Computed values

As2O5 (space group C2/c, No. 15), bands: hse06, direction: fastest, kelvin: 300, field: 100, length: 50; ensemble Monte Carlo (on r2SCAN's valleys corrected by HSE06); electron peak velocity v_peak: 1.91 10⁷ cm/s; field E at which electron vd reaches 90% of v_max: 510 kV/cm; electron drift velocity under an applied field of 100 kV/cm: 0.81 10⁷ cm/s; mean electron energy ⟨E⟩ (F = 100 kV/cm): 0.052 eV; transient electron drift velocity averaged over the initial 50 nm at 100 kV/cm: 0.78 10⁷ cm/s; electron mobility parallel to the electric field (Monte Carlo): 130 cm² V⁻¹ s⁻¹
BeAu2O4 (space group P4/nmm, No. 129), bands: hse06, direction: fastest, kelvin: 300, field: 100, length: 50; ensemble Monte Carlo (on r2SCAN's valleys corrected by HSE06); electron peak velocity v_peak: 0.73 10⁷ cm/s; field E at which electron vd reaches 90% of v_max: 83 kV/cm; electron velocity roll-off from the peak field Ep to 2E_p: 6 %; electron drift velocity under an applied field of 100 kV/cm: 0.69 10⁷ cm/s; mean electron energy ⟨E⟩ (F = 100 kV/cm): 0.080 eV; transient electron drift velocity averaged over the initial 50 nm at 100 kV/cm: 0.67 10⁷ cm/s